Calculated properties

Q: What does r²SCAN give for Ba3CoN3 [P63/m]?
A: The magnetic moment per atom is 0.00 μ_B/atom.

Q: What does HSE06 give for RaSr3Ti4O12 [I4mm]?
A: The bandgap calculated with spin–orbit coupling (SOC) is 3.35 eV.

Task: estimate the r2SCAN+rVV10 result for Hf3SiO8 [I-42m].
Answer: formation energy from the elements -3.64 eV/atom

Task: estimate the r²SCAN result for Nb2InB [P63/mmc] (face: (1 0 0), rich: In).
Answer: minimum surface energy among (100) terminations at the In-rich end of the chemical potential range 1.87 J m⁻² and (100) work function (most stable termination, In-rich limit) 4.20 eV

Q: What does r²SCAN give for CuGaTeS(0 1 0) [Cc]?
A: The ionization potential (IP) is 5.18 eV.

Task: estimate the r²SCAN result for beta-K2SO4-type thallium selenate.
Answer: hole self-trapping energy 0.897 eV and self-trapped hole level depth 2.08 eV

Q: What does r²SCAN give for ScTaC2 [R-3m]?
A: The formation energy from the elements is -0.83 eV/atom.

Task: estimate the PET-MAD result for CuTaO3 [C2/m] (temperature: 1600).
Answer: maximum minus minimum axial CTE (300–1600 K, uMLIP MD) 8.5 10⁻⁶/K

Task: estimate the r²SCAN result for Er3Cu3Sb4 [I-43d] (elements: Cu and Er) (remark: another defect is cheaper).
Answer: formation energy E_f of the most favorable Cu–Er swap defect 6.26 eV

Q: What does r²SCAN give for ScZrC2 [R-3m]?
A: The ρ is 5.13 g cm⁻³, the signed distance to the hull of all other phases (positive above) is 138 meV atom⁻¹, the cohesion energy is 6.90 eV/atom and the total density of states (TDOS) at E_F is 0.48 per eV per atom.

Task: estimate the HSE06 result for CsSbTeO6 [Imma].
Answer: calculated E_gap 2.75 eV

Task: estimate the r2SCAN+rVV10 result for AgC6N5H4 [P-1].
Answer: bulk modulus B_0 21 GPa

In the lab, ZrP (P63/mmc) shows a density of 5.57 g/cm³ (β, X-ray).
Task: estimate the r²SCAN result for hexagonal ZrP [P63/mmc].
Answer: ρ 5.42 g cm⁻³, signed distance to the hull of all other phases (positive above) -266 meV atom⁻¹, cohesion energy 6.10 eV/atom and total density of states (TDOS) at E_F 0.31 per eV per atom

Task: estimate the r2SCAN+rVV10 result for KNaSe(1 0 0) [Pnma].
Answer: specific surface energy 0.40 J m⁻²

Task: estimate the r2SCAN+rVV10 result for Pb7HfSn8Te16(1 0 0) [C2/m].
Answer: specific surface energy 0.36 J m⁻²

Task: estimate the r2SCAN+rVV10 result for AgSn2Se3(1 0 -1) [C2/m].
Answer: specific surface energy 0.45 J m⁻²

Task: estimate the r²SCAN result for L12 Pt3Al(1 1 1).
Answer: vacuum work function 5.09 eV

In the lab, MgCN2 (R-3m) shows a formation enthalpy of -60.3 kcal/mol (298 K).
Task: estimate the r²SCAN result for MgCN2 [R-3m].
Answer: formation energy from the elements -0.75 eV/atom

Task: estimate the QSGW with the vertex result for Li2SrSe2 [P-3m1].
Answer: quasiparticle band gap from QSGW including vertex corrections 5.03 eV and minimum direct band gap from QSGW with vertex corrections 5.22 eV

Q: What does r²SCAN give for HfTi3C4 [Cmmm]?
A: The bulk modulus B_0 is 255 GPa.

Q: What does HSE06 give for Er2InTe [Cmcm] (remark: 4f levels left out)?
A: The calculated E_gap is 0.00 eV.

Q: What does r²SCAN give for tritin tetroxide [P21/c]?
A: The ε_inf is 5.61.

Task: estimate the RPBE result for HfZnGe2(1 1 2) [P4/nmm].
Answer: RPBE adsorption energy of H -0.01 eV

Q: What does r2SCAN+rVV10 give for Sc5Si2Te [I4/mcm]?
A: The elongation of the equilibrium morphology is 1, the flatness of the equilibrium crystal shape is 1.37, the fractional area of the dominant set of symmetry-equivalent faces on the Wulff polyhedron is 25 %, the ⟨γ⟩_Wulff is 1.28 J m⁻², the 5 nm particle formation energy is -0.655 eV/atom and the sphericity (Wulff construction) is 0.95.

Task: estimate the r²SCAN result for TiFeSb [F-43m].
Answer: ρ 6.93 g cm⁻³, signed distance to the hull of all other phases (positive above) 21 meV atom⁻¹ and total density of states (TDOS) at E_F 0.40 per eV per atom

Task: estimate the r2SCAN+rVV10 result for the (010) surface of CsDyCdTe3 [Cmcm] (remark: 4f levels left out).
Answer: ionization potential (IP) 2.87 eV

Q: What does r²SCAN give for PbCu2O2 [C2/c]?
A: The ρ is 8.09 g cm⁻³, the signed distance to the hull of all other phases (positive above) is 15 meV atom⁻¹ and the cohesion energy is 4.05 eV/atom.

Task: estimate the r²SCAN result for Hf3As(1 1 1) [C2/c].
Answer: specific surface energy 1.94 J m⁻²

Task: estimate the r2SCAN+rVV10 result for BiScTe3 [P21/m].
Answer: volume per atom 33.4 A^3/atom

Task: estimate the r²SCAN result for ScCoB2 [Pnma].
Answer: surface energy for the energetically favored orientation and termination 2.28 J m⁻² and electron work function for the energetically most favorable surface orientation and termination 2.80 eV

Task: estimate the r2SCAN+U+rVV10 result for FeTa2S6 [C2/m].
Answer: ρ 5.58 g cm⁻³

Q: What does r²SCAN give for Mn7Ru3 [P21]?
A: The magnetic moment per atom is 0.29 μ_B/atom.